Computed values

formula, symmetry, case, method, remark, result
(101)-oriented alpha-cristobalite SiO2 with 4.9 Q3 Si-OH surface sites per nm², -, "band of the skeletal bend at N bonded to two C and Hf (mixed with the skeletal bend at Hf bonded to N and four O; one mode per cell) at the reacting site before the step O-Hf(NEtMe)(OH)2* + H2O → O-Hf(OH)3* + HNEtMe (earlier: Hf(NEtMe)4 binds at O-H and loses NEtMe as HNEtMe, then H2O replaces the grafted group's NEtMe with OH, releasing HNEtMe (twice)), A_cell = 1.6 nm²", GGA-PBEsol, such values missed their lab check in r2SCAN+rVV10, harmonic wavenumber 408 cm-1
β-Si3N4(0001) with surface densities of 6.0 nm⁻² for NH2 and 6.0 nm⁻² for NH, -, "band of the bend of NH bonded to two Si (one mode per cell) at the reacting site before the step N-HfCl3* + N2H4 → N-HfCl2(NHNH2)* + HCl (earlier: HfCl4 binds at N-H and loses Cl as HCl), A_cell = 1.5 nm²", r²SCAN+rVV10, such values missed their lab check in r2SCAN+rVV10, harmonic wavenumber 1212 cm-1; harmonic wavenumber with D in place of H 1005 cm-1
bare Mo(110), -, "band of the symmetric Mo-F stretch of F bonded to three Mo (2 modes per cell) at the reacting site before the step WF4* → WF3* + F* (earlier: WF6 dissociates at its bond to F, then the fragment gives F to the face), 1.1 nm² cell", GGA-PBEsol, such values missed their lab check in r2SCAN+rVV10, harmonic wavenumber (intensity-weighted mean) 410 cm-1
ZrSiO4, I41/amd, "vacancy of O next to interstitial H, charge +1, Cs symmetry, local vibrational mode: the highest of 2, mainly a stretch of Si-H", r²SCAN, "the H fills the vacancy; rough, as the stretch pulls hard on its neighbours", harmonic wavenumber 2035 cm-1; harmonic wavenumber (D in place of the defect's H) 1456 cm-1
(110)-oriented silicon with hydrogen surface termination outside the reaction site, -, "band of the bend of SiH bonded to three Si (the higher in wavenumber of 2 such; one mode per cell) beside the reacting site before the step SiH3CH3(g) → SiH2CH3* + H* (at two bonded surface atoms (bare Si and bare Si)), A_cell = 1.3 nm²", r²SCAN+rVV10, -, harmonic wavenumber 648 cm-1; harmonic wavenumber with D in place of H 484 cm-1
3C-gallium monophosphide, -, "Ga-site vacancy next to Si on the Ga site (VGa–SiGa), charge -2, Cs symmetry, local vibrational mode: the 2nd highest of 4", r²SCAN, -, "harmonic wavenumber 436 cm-1; harmonic wavenumber (64-site cell, one k-point) 438 cm-1; harmonic wavenumber (³⁰Si in place of ²⁸Si at the defect's Si) 428 cm-1"
"OH-covered monoclinic HfO2(-111) (2.3 terminal OH nm⁻², 2.3 bridging OH nm⁻²)", -, "band of the Hf-O stretch of O bonded to Hf and Mo (mixed with the antisymmetric Hf-O stretch of O bonded to three Hf and Mo; Mo-O stretch of O bonded to three Hf and Mo; one mode per cell) at the reacting site before the step O-MoO2Cl* + H2O → O-MoO2(OH)* + HCl (earlier: MoO2Cl2 binds at O-H and loses Cl as HCl), A_cell = 1.3 nm²", GGA-PBEsol, "such values missed their lab check in r2SCAN+rVV10; less sure, as it couples to atoms that were held", harmonic wavenumber 495 cm-1
cubic Y2O3, Ia-3, "Si on Y's site next to a vacancy of O, charge +1, C1 symmetry, local vibrational mode: the 2nd highest of 3", RPBE at r²SCAN's lattice, "its lab check passed, but had no case like this", harmonic wavenumber 651 cm-1
OH-terminated amorphous InGaZnO4 (6.9 OH nm⁻²), -, "band of the Zr-O stretch of O bonded to two Zn and Zr (mixed with the symmetric Zn-O stretch of O bonded to two Zn and Zr; one mode per cell) at the reacting site after the step O-ZrCl3* + H2O → O-ZrCl2(OH)* + HCl (earlier: ZrCl4 binds at O-H and loses Cl as HCl), A_cell = 1.2 nm²", GGA-PBEsol, "such values missed their lab check in r2SCAN+rVV10; one small patch, and a learned potential made the glass; other bonds also changed, which the equation doesn't show; the product may have lower forms", harmonic wavenumber 683 cm-1
"hydroxylated α-Al2O3(0001), with 15.3 bridging OH per nm²", -, "band of the Ru-C stretch of C bonded to O and Ru (mixed with the skeletal bend at C bonded to O and Ru; skeletal bend at Ru bonded to six C and O; one mode per cell) at the reacting site after the step Ru(chd)(CO)3 → Ru(chd)(CO)2* + CO (chd = 1,3-cyclohexadiene), 1.4 nm² cell", GGA-PBEsol, such values missed their lab check in r2SCAN+rVV10; the product may have lower forms, harmonic wavenumber 507 cm-1
monoclinic ZrO2, P21/c, "interstitial O next to interstitial O, charge -2, C1 symmetry, local vibrational mode: the only one, mainly a stretch of O-O", RPBE at r²SCAN's lattice, "its lab check passed, but had no case like this", harmonic wavenumber 897 cm-1
hafnium zirconate, "Pc, No. 7", "Si on the Hf site next to N on the O site (SiHf–NO), polar orthorhombic phase, Hf and Zr in alternate (001) planes, charge -1, at a 4-fold site of O, C1 symmetry, local vibrational mode: the 2nd highest of 3", RPBE at r²SCAN's lattice, "its lab check passed, but had no case like this", harmonic wavenumber 881 cm-1